First-principles data

compound, space group, system, functional, remark, result
TiNb3CN3, P3m1, +1.6% biaxial strain in the (0001) plane, r2SCAN+rVV10, -, density of states within about 0.2 eV of the Fermi energy 0.414 states/eV per atom
MoCo3Pt4, I4/mmm, -, DFT (PBEsol), -, density of states within about 0.2 eV of the Fermi energy 1.221 states/eV per atom; spin polarisation near the Fermi level -28.15 %; maximum local spin moment 1.805 μ_B
CN₄Nb₅, No. 166, at 3 GPa, DFT (PBEsol), doubtful, density of states within about 0.2 eV of the Fermi energy 0.477 states/eV per atom
ScNb3C2P2, P3m1, "+1% uniaxial strain along [1-100], other dimensions held", hybrid DFT (HSE06), -, "density of states within about 0.2 eV of the Fermi energy 0.190 states/eV per atom; strain energy Es 1.443 meV per atom; uniaxial stress (+ tensile, − compressive) 3.442 GPa"
CuZn₅, No. 65, -, SCAN+rVV10, -, density of states within about 0.2 eV of the Fermi energy 0.278 states/eV per atom
Ca₂PtRh₃, No. 166, at 5 GPa, MS2, -, density of states within about 0.2 eV of the Fermi energy 0.688 states/eV per atom
Ba₂Cl₂CuO₂, No. 139, on the lattice of Sr2CuO2Cl2, rev-vdW-DF2, -, density of states within about 0.2 eV of the Fermi energy 0.119 states/eV per atom
As₂GeTi₄Zr₂, No. 38, at 3 GPa, AM05, -, density of states within about 0.2 eV of the Fermi energy 0.545 states/eV per atom
FeGaMnMo, No. 216, -, DFT (r2SCAN), -, density of states within about 0.2 eV of the Fermi energy 0.198 states/eV per atom; average Fermi velocity 2.928 10⁵ m/s; G_VRH 126.3 GPa; polycrystalline Young's modulus (Hill) 324.8 GPa; elastic constant C11 400.0 GPa; elastic constant C12 179.3 GPa
SnTi₇, No. 139, -, HISS, -, density of states within about 0.2 eV of the Fermi energy 0.254 states/eV per atom; spin polarisation near the Fermi level -15.23 %; maximum local spin moment 1.136 μ_B
L12 Ni₃Sn, No. 221, -, LAK, "doubtful: the average over energy may be far from the value at the Fermi level itself, and can even change the other way", density of states within about 0.2 eV of the Fermi energy 0.678 states/eV per atom
Au7Ni2, P-31m, -, LDA (VWN), "doubtful: the average over energy may be far from the value at the Fermi level itself, and can even change the other way", density of states within about 0.2 eV of the Fermi energy 0.621 states/eV per atom
AlSnTa₄, No. 97, -, vdW-DF3-opt2, -, density of states within about 0.2 eV of the Fermi energy 0.727 states/eV per atom
PdNb2Se6, C2/m, "-1.5% biaxial strain in the (100) plane, other dimensions held", DFT (r2SCAN), -, density of states within about 0.2 eV of the Fermi energy 0.164 states/eV per atom
HfTe, No. 129, "+3.6% biaxial strain in the (001) plane, other dimensions held", LDA (VWN), -, density of states within about 0.2 eV of the Fermi energy 0.689 states/eV per atom
Cu₃Se₂, No. 155, +1.2% biaxial strain in the (0001) plane, DFT (r2SCAN), -, density of states within about 0.2 eV of the Fermi energy 0.797 states/eV per atom; strain energy Es 0.747 meV per atom; average in-plane stress (σxx + σyy)/2 (tensile > 0) 0.957 GPa
Ni₄Zn₂Zr₃, No. 12, -, vdW-DF2, -, density of states within about 0.2 eV of the Fermi energy 0.697 states/eV per atom
NiSb₂W, No. 194, -, optB86b-vdW, -, density of states within about 0.2 eV of the Fermi energy 0.434 states/eV per atom
As₂Ga₃InN₂, No. 8, at 3 GPa, OFR2, -, density of states within about 0.2 eV of the Fermi energy 0.074 states/eV per atom
AsCoPd, No. 129, on the lattice of CoCuAs, hybrid DFT (HSE06), -, density of states within about 0.2 eV of the Fermi energy 0.196 states/eV per atom
TiCrAlC, P-3m1, -, DFT (r2SCAN), -, density of states within about 0.2 eV of the Fermi energy 0.416 states/eV per atom
Co₂Fe₂Pd₃, No. 160, +2.4% biaxial strain in the (0001) plane, DFT (PBEsol), -, density of states within about 0.2 eV of the Fermi energy 0.980 states/eV per atom; spin polarisation near the Fermi level -64.00 %; maximum local spin moment 2.895 μ_B; strain energy Es 9.041 meV per atom; average in-plane stress (σxx + σyy)/2 (tensile > 0) 4.800 GPa
marcasite N₂Rh, -, +1.6% uniaxial strain along [010], DFT (LDA), -, density of states within about 0.2 eV of the Fermi energy 0.532 states/eV per atom
Ba2CuO3, Immm, +3.6% biaxial strain in the (001) plane, DFT (LDA), -, density of states within about 0.2 eV of the Fermi energy 0.112 states/eV per atom; strain energy Es 19.66 meV per atom; average in-plane stress (σxx + σyy)/2 (tensile > 0) 5.285 GPa